| crystal | symmetry | system | measured | theory | result |
|---|---|---|---|---|---|
| As2 Rh1 | P2_1/c, monoclinic | - | optical gap = 1.15 eV (powder, 298 K, diffuse reflectance) | HSE06 | computed band gap 0.72 eV |
| Mg4ZnS5 | I-4 | - | - | r2SCAN | net moment 0.00 μB per atom |
| CuTaS3 | Pnma | - | - | r²SCAN+rVV10 | net moment 0.00 μB per atom |
| Ac1 Hf2 N3 | P-3m1, trigonal | - | - | r2SCAN | volume 14.0 Å³ per atom |
| Cs2WF7 | C2/c | - | - | r²SCAN+U | energy of formation -3.00 eV per atom |
| In1 Sb5 Zn2(20-1) | Cm, monoclinic | - | - | RPBE | surface energy 0.12 J/m² |
| Ca1 Y4 Zn5 | P4/mmm, tetragonal | - | - | r2SCAN | net moment 0.00 μB per atom |
| Ga1 Mg2 Pt1 | P6_3/mmc, hexagonal | - | - | r²SCAN+rVV10 | density 7.41 g/cm³; energy above competing phases -75 meV/atom; cohesive energy 3.88 eV/atom; states at Fermi level 0.26 per eV per atom |
| ordered GeTe0.25S0.75 | Pmn2_1, orthorhombic | - | - | r²SCAN+rVV10 | energy of formation -0.12 eV per atom |
| α-Hf(11-20) | - | - | - | r²SCAN+rVV10 | surface energy 2.21 J/m² |
| C4 Ti3 V1 | Cmmm, orthorhombic | - | - | PBEsol | mean surface energy of the equilibrium shape 1.704 J/m²; flatness of the equilibrium shape 1; elongation of the equilibrium shape 1.05; sphericity of the equilibrium shape 0.81; formation energy of a 5 nm particle -0.666 eV per atom |
| Cu6ZnIn | Pmm2 | - | - | r2SCAN | bulk modulus 137 GPa |
| Cd1 Se3 Zn2 | Cc, monoclinic | - | - | HSE06+D3 | energy of formation -0.78 eV per atom |
| Cu2CdSiSeS3 | Cm | - | - | r2SCAN | density 4.63 g/cm³; energy above competing phases 14 meV/atom; cohesive energy 3.70 eV/atom |
| ilmenite CdTiO3 | R-3, rhombohedral | - | - | HSE06 | net moment 0.00 μB per atom |
| Zn2As2O7 | C2/m | - | - | r2SCAN | computed band gap 2.81 eV |
| perovskite-type TmRh3B | - | - | - | r2SCAN | bulk modulus 201 GPa |
| Bi25GaO39 | P1 | - | - | r2SCAN | energy of formation -1.31 eV per atom |
| Y15WO18(O2)7 | Cm | - | - | r2SCAN | volume 12.8 Å³ per atom |
| B12 Y1 | Fm-3m, cubic | - | density = 3.444 g/cm³ (UB12 type) | r2SCAN | density 3.46 g/cm³; energy above competing phases -11 meV/atom; cohesive energy 6.30 eV/atom; states at Fermi level 0.07 per eV per atom |
| SrCeO3 | Pnma | - | - | HSE06 | net moment 0.00 μB per atom |
| MnTiO3-I(0001) | - | - | - | r2SCAN | adsorption energy of whole H2O in r2SCAN -0.84 eV |
| O4 Sn1 V1 | I4_1md, tetragonal | - | - | HSE06 | largest atomic moment 0.82 μB; magnetisation 0.00 T; lead of parallel spins over the best other order -1 meV per magnetic atom |
| Ge1 Ni16 P5(10-1) | P-1, triclinic | spin-unpolarized | - | r2SCAN | work function 4.71 eV |
| S4 Ta1(100) | P4/mcc, tetragonal | - | - | r2SCAN | work function 5.60 eV |
| Pb1 Rh5 Sb3 | Cmcm, orthorhombic | - | - | r2SCAN | bulk modulus 113 GPa |
| As1 Se2 Te1 | P1, triclinic | - | - | HSE06 | computed band gap 0.93 eV |
| NaPd6Si4 | P-6m2 | - | - | r2SCAN | shear modulus 48 GPa; Young's modulus 130 GPa |
| Ca1 Eu1 N2 | C2/m, monoclinic | - | - | r²SCAN+rVV10 | net moment 1.56 μB per atom |
| Ba2YNbO6 | Fm-3m | - | - | HSE06 | complexity factor of the electrons in HSE06 6.4; electron mass in HSE06, in the lightest direction 0.77 mₑ; electron mass in HSE06, in the heaviest direction 0.77 mₑ; least vertical distance from the electrons' band to the next, near its edge, in HSE06 0.00 eV; assured complexity factor of the electrons in HSE06 4.4; assured density-of-states mass of the electrons in HSE06 2.05 mₑ |
| Ba3Ag4Cd4 | Immm | (114) surface | - | r2SCAN | work function 2.84 eV |
| cubic pyrochlore Sc2Ge2O7 | - | - | - | an optimally tuned hybrid (PBE-based, with a spin-orbit correction) | computed excess of the least direct gap over the band gap, by the optimally tuned hybrid 0.10 eV |